O vacancy in BaBiSbO6 (P-31c) was studied in r2SCAN with HSE06 band edges (remark: further charges may be stable), where its number of unpaired spins in charge state +2 equals 0.00, its number of unpaired spins in charge state +1 equals 1 and its number of unpaired spins in charge state 0 equals 0.00.
Within r2SCAN+rVV10, tetragonal Ag2BeSnSe4(001) surface (I-42m) (terminated by half a plane of Ag, with 2 Se beneath, from the bulk band edges) is found to have an ionization energy of 4.77 eV.
half-Heusler yttrium palladium bismuthide(100) surface (YBi-terminated, with Pd beneath, from the bulk band edges) was studied in r2SCAN, where its ionization energy equals 3.32 eV.
α-tungsten trioxide(111) surface (P4/nmm) (terminated by half a plane of O, with W beneath) was studied in r2SCAN, where its vertical relaxation of surface oxygen (negative towards the centre of the slab) equals 0.63 angstrom.